{"formula": "B at the Cu(111)/B1-TaN(111) CSL interface (Ta termination)", "case": "most stable solute position, Γ = 1/0.72 atoms/nm², 13:9 interface supercell, twisted by 13.9°, TaN lattice strained -2.3% and -2.3%", "xc": "DFT-r2SCAN", "remark": "an idealized interface, with no sites tried inside the TaN; the partner has distorted", "r_min(B–Cu) measured from the solute [Å]": 2.15, "r_min(B–Ta) measured from the solute [Å]": 2.26, "q_Bader of the B solute [e]": -0.53, "V_Vor(B solute) [Å3]": 9.5}